At the PET-OMat-S (machine-learned potential) level, alpha-Ga2O3 (+3% strain applied along the [1-100] axis) shows a ΔE vs. the undeformed cell of 6.711 meV per atom and a uniaxial stress (tension positive) of 6.955 GPa.